Within DFT-r2SCAN, Ti2NbSn [Cmcm, no. 63] is found to have a ⟨ε2^inter⟩ (λ = 800–2500 nm) of 38.1, a spectrally averaged (700–1350 nm) volume-normalised absorption of a small nanosphere in water of 4.84 μm² per μm³ and a spectrally averaged (400–700 nm) volume-normalised absorption of a small nanosphere in water of 12.7 μm² per μm³.
Sr3Ta2O8 [C2/c] was studied in DFT-r2SCAN, where its magnetization M equals 0.0 μB/atom.